Computed values

| crystal | symmetry | case | theory | remark | result |
|---|---|---|---|---|---|
| amorphous Al2O3 on amorphous InGaZnO4 | - | O atom (bonded to 1 H at 0.97 Å, 1 Ga at 1.86 Å and 1 Al at 2.06 Å; bonded to the added H; 0.7 Å into the amorphous InGaZnO4 from the interface) at an O vacancy with added 2 H (charge +4; 1.8 Å into the amorphous InGaZnO4 from the interface) in a stack | r2SCAN ΔSCF on HSE06 geometries | atoms' shifts narrowly missed their lab check; one small model of the interface; includes a wider rearrangement of the stack; atoms move off their sites; the passivant doesn't stay bonded at the defect; the defect has rebonded away from its first site | core-level O 1s binding-energy shift (relative to the same atom without the defect) 3.34 eV |
| amorphous phase of In-Ga-Zn-O with 5:1:6 cation stoichiometry | - | Zn atom (bonded to 4 O; 2.40 Å from the defect) at an O vacancy (charge 0; the missing O was bonded to 2 In and 2 Zn; nearest metals Zn at 1.7 Å, In at 1.8 Å, In at 2.0 Å, Zn at 2.4 Å and Zn at 3.1 Å) | LAK on r2SCAN geometries | such values missed their lab check; a learned potential made the glass | quadrupole coupling C_Q of ⁶⁷Zn 45.0 MHz |
| Al-terminated RuAl(100) with one Ru atom 4.3 Å below the surface replaced by Cu | - | - | r2SCAN+rVV10 on rescaled rev-vdW-DF2 geometries | the same calculation in rev-vdW-DF2 missed its lab check on pure metals | substitution energy (Cu taken from solid Cu, Ru returned to solid Ru) 0.16 eV |
| amorphous phase of In-Ga-Zn-O with 1:3:2 cation stoichiometry | - | Ga atom (bonded to 4 O; 2.97 Å from the defect) at interstitial H (charge -1; as H on metal; nearest metals Ga at 1.5 Å, Zn at 2.5 Å, In at 2.5 Å, Ga at 3.0 Å and Zn at 3.4 Å) | r2SCAN | not checked against measurements; a learned potential made the glass; usually not the lowest form at this charge; without the cell's charged background, about 0.2 eV higher per unit of positive charge; with the core hole its sign may differ | initial-state Ga 1s binding-energy shift (relative to its element's mean in the defect-free film) -0.06 eV; initial-state Ga 1s binding-energy shift (relative to the same atom without the defect) -0.14 eV |
| gas-phase bond fission of InH2(OH2) yielding InH(OH2) + H | - | - | r2SCAN-D4//ωB97X-D3(BJ) | not checked against measurements | bond dissociation energy at 0 K 1.64 eV |
| free-standing monolayer WSe2 (2H) under 4% biaxial tension | - | - | r2SCAN+rVV10 with spin–orbit coupling | - | theoretical band gap 0.96 eV |
| 3C-SiC | F-43m | O on C's site next to a vacancy of Si, 3C polytype, charge -1, spin 1/2, about Cs symmetry, nucleus: O with 3 Si at 1.83 Å, part of the defect, 3.5 Å from the atom with the most spin | PBEsol on HSE06 geometries | not a gapped ground state in this method | isotropic ¹⁷O hyperfine coupling a 13.1 MHz; axial ¹⁷O hyperfine coupling b (A∥ = a + 2b) -0.22 MHz; quadrupole coupling eQVzz/h of ¹⁷O 6.86 MHz; net spin on the atom (in its Voronoi cell) 0.001 electrons |
| amorphous Ga-Zn oxide (Ga:Zn = 1:2) | - | Ga atom (bonded to 4 O; 3.25 Å from the defect) at an O vacancy (charge 0; the missing O was bonded to 1 Ga and 2 Zn; nearest metals Zn at 1.4 Å, Ga at 1.5 Å, Zn at 2.2 Å, Ga at 3.2 Å and Ga at 3.5 Å) | r2SCAN | such values missed their lab check; a learned potential made the glass | quadrupole coupling C_Q of ⁷¹Ga 23.1 MHz; field-gradient asymmetry η 0.67 |
| proton-transfer transition state of the gas-phase ligand exchange TaCl5 + (CH3)2NNH2 → Ta(CH3N(CH3)NH)Cl4 + HCl | - | singlet PES | ωB97X-D3(BJ) | - | magnitude of the imaginary frequency 803 cm-1; total Hirshfeld charge on the first reactant's atoms -0.28 e |
| the gas-phase dissociation AlCl2(NMe2) → AlCl(NMe2) + Cl | - | - | CCSD(T)//ωB97X-D3(BJ) | not checked against measurements | bond dissociation energy at 0 K 5.10 eV |
| amorphous InGaZnO4 | - | nearest metal to an H on metal at interstitial H (charge -1) | r2SCAN ΔSCF | not checked against measurements; a learned potential made the glass; without the cell's charged background, about 0.2 eV higher per unit of positive charge; some sites include a lasting rearrangement of the glass; most sites probably have a lower form | core-level In 3d binding-energy shift (relative to its element's mean in the defect-free film, mean over 16 sites where that is In) -0.06 eV; core-level In 3d binding-energy shift (relative to its element's mean in the defect-free film, lowest of 16 sites where that is In) -0.51 eV; core-level In 3d binding-energy shift (relative to its element's mean in the defect-free film, highest of 16 sites where that is In) 0.24 eV; core-level In 3d binding-energy shift (relative to its element's mean in the defect-free film, mean over the 8 sites where it's bonded to 4 O and 1 H) 0.03 eV; core-level In 3d binding-energy shift (relative to its element's mean in the defect-free film, mean over the 8 sites where it's bonded to 5 O and 1 H) -0.14 eV; core-level Zn 2p binding-energy shift (relative to its element's mean in the defect-free film, mean over 30 sites where that is Zn) -0.04 eV |
| isolated neutral H–C diatomic system | - | lowest electronic state found, relative to the separated-atom limit | scalar-relativistic CCSD(T) | not checked against measurements | interaction energy (0.6 Å apart) 9.485 eV; interaction energy (0.7 Å apart) 2.886 eV; interaction energy (0.8 Å apart) -0.655 eV; interaction energy (0.9 Å apart) -2.471 eV |
| amorphous Ta2O5 surface with an OH density of 4.7 nm⁻² | - | reaction O-[C3H9Si]* + MoCl5 → O-MoCl4* + [C3H9Si]Cl at a full inhibitor layer of (dimethylamino)trimethylsilane (bound by SiMe3(NMe2) + H* → SiC3H9* + C2H7N; 3.9 per nm²), 1.27 nm² supercell | HSE06-D3(BJ)//r2SCAN+rVV10 | not checked against measurements; one patch of a glass that a learned potential made; other bonds change too; the slab has a lower form | reaction energy (from the separated reactants to the adsorbed products) 1.12 eV; reaction energy (from the separated reactants to the separated products) -1.13 eV |
| amorphous Si3N4 with 4.3 NH2 and 4.3 NH per nm² | - | reaction iPrOH → OiPr* + H* (by O-H scission, opening one of the surface's Si-N bonds; iPrOH = isopropanol), 1.16 nm² cell | rev-vdW-DF2//r2SCAN+rVV10 | r2SCAN+rVV10 missed its lab check on barriers; its edge-sharing tetrahedra may be unusually reactive; one patch of a glass that a learned potential made; the slab has a lower form | activation barrier (from the adsorbed state) 1.27 eV; transition-state energy (relative to the separated reactants) 0.42 eV |
| gas-phase reaction [Sn(NH2)2]2 → 2 Sn(NH2)2 | - | - | a collision-limit estimate on PBE0-D3(BJ) | not checked against measurements | log10 of an upper bound on the high-pressure rate constant in s⁻¹ (200 °C) 4.2; log10 of an upper bound on the high-pressure rate constant in s⁻¹ (300 °C) 6.9; log10 of an upper bound on the high-pressure rate constant in s⁻¹ (400 °C) 8.8 |
| h-boron nitride | P6_3/mmc | Cl_i defect | HSE06 | a lower state may be missing; the host's gap may be too narrow; this method missed its lab check | transition level above valence band (+1/0) 1.28 eV; transition level below conduction band (+1/0) 4.23 eV; transition level above valence band (0/-1) 1.82 eV; transition level below conduction band (0/-1) 3.70 eV |